{"compound": "hydroxylated (101) face of α-cristobalite SiO₂ with 4.9 OH nm⁻² present as single silanols", "system": "band of the O-H stretch of OH bonded to Si and Y (one mode per cell) at the reacting site before the step Y-O-H* + HfCl4 → Y-O-HfCl3* + HCl (earlier: YCp3 binds at O-H and loses Cp as CpH, then H2O replaces the grafted group's Cp with OH, releasing CpH (twice)), supercell cross-section 1.6 nm²", "method": "rev-vdW-DF2", "remark": "one OH had gained or lost an atom beforehand, which the equation doesn't show", "average interatomic distance in the bonds that stretch [Å]": 0.971}
{"compound": "hydroxylated α-Al2O3(1-102), with 4.1 terminal OH and 4.1 bridging OH per nm²", "system": "band of the O-H stretch of OH bonded to Al and Hf (the higher in wavenumber of 2 such; one mode per cell) at the reacting site after the step O-H* + HfCl4 → O-HfCl3* + HCl, 1.2 nm² cell", "method": "DFT (PBEsol)", "remark": "the product may have lower forms", "average interatomic distance in the bonds that stretch [Å]": 0.972}
{"compound": "hydroxylated monoclinic HfO2(-111), with 2.3 terminal OH and 2.3 bridging OH per nm²", "system": "band of the C-C stretch of CH3 bonded to C (mixed with the rock of CH3 bonded to C; the lower in wavenumber of 2 such; one mode per cell) at the reacting site after the step OH* + EtSH → SEt* + H2O, 1.3 nm² cell", "method": "rev-vdW-DF2", "remark": "the product may have lower forms", "average interatomic distance in the bonds that stretch [Å]": 1.523}
{"compound": "a-InGaZnO₄ terminated by OH at an areal density of 6.9 nm⁻²", "system": "band of the Ga-O stretch of OH bonded to Ga (one mode per cell) at the reacting site before the step O-H* + O-Si(SiCl3)Cl2* → (O)2Si(SiCl3)Cl* + HCl (earlier: Si2Cl6 binds at O-H and loses Cl as HCl; SiCl3 = trichlorosilyl), supercell cross-section 1.2 nm²", "method": "DFT (PBEsol)", "remark": "one small patch, and a learned potential made the glass", "average interatomic distance in the bonds that stretch [Å]": 1.827}
{"compound": "clean (0001) surface of ruthenium", "system": "band of the C-H stretch of CH3 bonded to N (the 7th highest in wavenumber of 7 such; one mode per cell) at the reacting site after the step Ta(NMe2)5 → Ta(NMe2)4* + NMe2*, supercell cross-section 1.0 nm²", "method": "r2SCAN+rVV10", "remark": "the product may have lower forms", "average interatomic distance in the bonds that stretch [Å]": 1.118, "Cartesian force constant of the bonded pair projected onto the bond axis [eV/Å²]": 23.2}
{"compound": "Si(001)-2×1 surface without adsorbates", "system": "band of the symmetric Si-Cl stretch of Cl bonded to Si (one mode per cell) at the reacting site after the step SiCl2(g) → SiCl2* (at neighbouring atoms of two dimers in one row (bare Ge and bare Ge)), supercell cross-section 2.4 nm²", "method": "r2SCAN+rVV10", "remark": "the product may have lower forms", "average interatomic distance in the bonds that stretch [Å]": 2.064, "Cartesian force constant of the bonded pair projected onto the bond axis [eV/Å²]": 13.6}
{"compound": "NH₂/NH-terminated β-Si₃N₄(0001) (6.0 NH₂ nm⁻², 6.0 NH nm⁻²)", "system": "band of the antisymmetric N-H stretch of hydrogen-bonded NH2 bonded to Ru and Si (one mode per cell) at the reacting site after the step Ru(dmbd)(CO)3 → Ru(dmbd)(CO)2* + CO (dmbd = 2,3-dimethylbutadiene), supercell cross-section 1.5 nm²", "method": "rev-vdW-DF2", "remark": "the product may have lower forms", "average interatomic distance in the bonds that stretch [Å]": 1.029}
{"compound": "saturated AlN(101̄0) with one Al–NH₂ bond per topmost Al and one N–H bond per topmost N", "system": "band of the Al-N stretch of NH2 bonded to Al (mixed with the motion of the slab's own bonds; the lower in wavenumber of 2 such; 5 modes per cell) at the reacting site before the step N-H* + HfCl4 → N-HfCl3* + HCl, supercell cross-section 0.9 nm²", "method": "DFT (PBEsol)", "average interatomic distance in the bonds that stretch [Å]": 1.843}
{"compound": "bare Rh(111)", "system": "band of the C-C stretch of CH bonded to two C and Ru (the lower in wavenumber of 2 such; one mode per cell) at the reacting site after the step RuCp2 → Ru(C5H5)* + C5H5*, 1.0 nm² cell", "method": "DFT (PBEsol)", "remark": "the product may have lower forms", "average interatomic distance in the bonds that stretch [Å]": 1.430}
{"compound": "H/Si₀.₅Ge₀.₅(100)-(2×1) with two H per dimer (one on each atom)", "system": "band of the Ge-H stretch of GeH bonded to three Si (one mode per cell) at the reacting site before the step Si-H* + Hf(NEtMe)4 → Si-Hf(NEtMe)3* + HNEtMe, supercell cross-section 1.2 nm²", "method": "rev-vdW-DF2", "remark": "one random arrangement of the alloy", "average interatomic distance in the bonds that stretch [Å]": 1.554}
{"compound": "uncovered GaN(101̄0)", "system": "band of the symmetric N-C stretch of CH3 bonded to N (4 modes per cell) at the reacting site after the step Hf(NMe2)4 → Hf(NMe2)3* + NMe2*, supercell cross-section 1.0 nm²", "method": "rev-vdW-DF2", "remark": "the product may have lower forms", "average interatomic distance in the bonds that stretch [Å]": 1.471}
{"compound": "clean (110) surface of tungsten", "system": "band of the symmetric Mo-F stretch of F bonded to Mo and W (mixed with the W-F stretch of F bonded to Mo and W; one mode per cell) at the reacting site after the step MoF6 → MoF5* + F*, supercell cross-section 1.1 nm²", "method": "r2SCAN+rVV10", "remark": "the product may have lower forms", "average interatomic distance in the bonds that stretch [Å]": 2.067, "Cartesian force constant of the bonded pair projected onto the bond axis [eV/Å²]": 7.7, "weight of the assigned motion in the band [%]": 54}
{"compound": "hydroxylated monoclinic ZrO₂(1̄11) (bridging OH density 4.5 nm⁻²)", "system": "band of the O-H stretch of hydrogen-bonded OH bonded to two Zr (one mode per cell) at the reacting site before the step O-H* + O-HfCl3* → (O)2HfCl2* + HCl (earlier: HfCl4 binds at O-H and loses Cl as HCl), supercell cross-section 1.3 nm²", "method": "rev-vdW-DF2", "average interatomic distance in the bonds that stretch [Å]": 0.981}